According to rev-vdW-DF2, the Al$_3$Sc(111) slab with one Cl atom substituted at the Sc site 0.2 Å below its Al/Sc-terminated surface (off-site relaxation of Cl) (remark: this method missed its lab check on pure metals) has a substitution energy (Cl taken from gaseous HCl minus ½ H2, Sc returned to solid Sc) of 0.70 eV and a segregation energy (from the like site 4.9 Å deep, negative if this site is favored) of -3.30 eV. According to LAK on r2SCAN geometries, a Zn atom (bonded to 4 O at 1.87 to 2.09 Å) in amorphous In-Zn oxide (In:Zn = 1:1) (defect-free, quenched sample 3) (remark: such values missed their lab check; a learned potential made the glass) has a quadrupole coupling C_Q of ⁶⁷Zn of -25.5 MHz. According to RPBE, W at the (11-21)[1-100] symmetric tilt grain boundary of hcp Ru (one segregated atom for every 0.84 nm² of boundary) (remark: the same calculation in r2SCAN missed its lab check) has a segregation energy from a substitutional site in bulk Ru (negative if bound) (most stable site) of -0.15 eV. At the rev-vdW-DF2 level, Rh(211) with adsorbed CH$_2$CHC(O)CHCHC (remark: this method missed its lab check) shows a formation energy (against CH4(g), H2O(g) and H2(g)) of 5.11 eV. At the HSE06 hybrid DFT level, a silicon dangling bond with one germanium and two silicon neighbors close to the interface of nitrided SiO$_2$ on Si$_{0.75}$Ge$_{0.25}$(110) coherently strained to silicon (1.0 Å deep in Si$_{0.75}$Ge$_{0.25}$, measured from interface 2) (remark: one site in one model) shows a net spin moment (charge state +1) of 0.00 μB, a length of the Si atom's shortest bond, to Si (charge state +1) of 2.31 Å and an intrinsic atomic orbital (IAO) charge of the Si atom (charge state +1) of 0.14 e. At the r2SCAN meta-GGA level, polar orthorhombic (Pca21) ZrO$_2$ with Ti on 6.25% of the cation sites ((001)-oriented film at +1% epitaxial strain, biaxial, one Zr$_{30}$Ti$_2$O$_{64}$ special quasirandom structure, uniform switching through the Pbcm phase, oxygen ions passing through the cation planes) (remark: not checked against measurements) shows a switching barrier of 148.7 meV per formula unit, an energy of the reversed state relative to the start, with the dopants left in place of 0.2 meV per formula unit and a spontaneous polarization (half the charge switched along c) of 74.4 μC/cm². According to transition-state theory on ωB97M-V//r2SCAN+rVV10, the reaction [C11H19O2]* + Mo(CO)6 → [C11H19O2]Mo(CO)5* + CO at a full inhibitor layer of 2,2,6,6-tetramethyl-3,5-heptanedione (enol) (bound by Hthd + OH* → C11H19O2* + H2O; 1.4 per nm²), less one molecule per cell, on OH-terminated amorphous SiO$_2$ (4.1 OH nm⁻²) (in-plane cell area 1.45 nm², pressure of the gas 10 Pa) (remark: not checked against measurements; from a constrained structure, not a true saddle; one patch of a glass that a learned potential made; the slab has a lower form; with estimated vibrations) has a log10 of the rate constant of the reaction from the adsorbed state in s⁻¹ (250 °C) of -13.9. At the ωB97M-V//r2SCAN+rVV10 level, the reaction Ga(acac)2* + F* → Ga vacancy + GaF(acac)2(g) at a top Ga atom (originally bonded to 3 F and 2 O) on F-terminated β-Ga$_2$O$_3$(010) (11.6 F/nm²) (surface unit cell of 1.37 nm²) (remark: not checked against measurements; a state may be metastable; the surface is metastable, as it has a lower form) shows a desorption energy of the etch product of 5.21 eV.